Task: estimate the DFT-r2SCAN result for a Ga atom (bonded to 4 O; 2.60 Å from the defect) at interstitial H (charge +1; as a hydroxyl; nearest metals Ga at 2.4 Å, Ga at 2.6 Å, In at 2.7 Å, In at 2.8 Å and In at 2.8 Å) in amorphous InGaZnO4 (remark: not checked against measurements; a learned potential made the glass; without the cell's charged background, about 0.2 eV higher per unit of positive charge; with the core hole its sign may differ).
Answer: initial-state Ga 1s binding-energy shift (relative to its element's mean in the defect-free film) 0.20 eV and initial-state Ga 1s binding-energy shift (relative to the same atom without the defect) 0.18 eV